Calculated properties

crystal & symmetry & system & functional & P-wave modulus (AMSET input) [GPa] \\
\hline
ordered Hg₀.₅Cd₀.₅Te & I4̄2d & temperature: 600, bands: hse06, carriers: holes, doping: 19 & strained cells' stresses (r2SCAN) & 59 \\
GaNO₂Si & C2/m & temperature: 300, bands: hse06, carriers: electrons, doping: 19 & strained cells' stresses (r2SCAN) & 394 \\
CuPt-ordered GaAs₀.₅P₀.₅ & R3m & - & strained cells' stresses (r2SCAN) & 150 \\
Sb₂Zn & P2₁/c & temperature: 600, bands: hse06, carriers: electrons, doping: 19 & strained cells' stresses (r2SCAN+rVV10) & 79 \\
antifluorite GeMg₂ & - & temperature: 600, bands: hse06, carriers: electrons, doping: 19 & strained cells' stresses (r2SCAN) & 122 \\
LaPdBi & F-43m & temperature: 300, bands: hse06, carriers: holes, doping: 19 & strained cells' stresses (r2SCAN) & 122 \\
BiSbTe₄ & P3m1 & temperature: 600, bands: hse06, carriers: holes, doping: 19 & strained cells' stresses (r2SCAN) & 37 \\
AsScTe₃ & Pnma & temperature: 600, bands: hse06, carriers: holes, doping: 19 & strained cells' stresses (r2SCAN+rVV10) & 44 \\
MgSb2 & I4122 & temperature: 900, bands: hse06, carriers: electrons, doping: 19 & strained cells' stresses (r2SCAN+rVV10) & 53 \\
LiZr2RhIrCuSn2 & R3m & temperature: 600, carriers: holes, doping: 19 & strained cells' stresses (r2SCAN+rVV10) & 224 \\
I₂Pt & R3̄ & - & strained cells' stresses (r2SCAN) & 15 \\
NbRbSe₃ & P2₁2₁2₁ & temperature: 600, bands: hse06, carriers: electrons, doping: 19 & strained cells' stresses (r2SCAN+rVV10) & 47 \\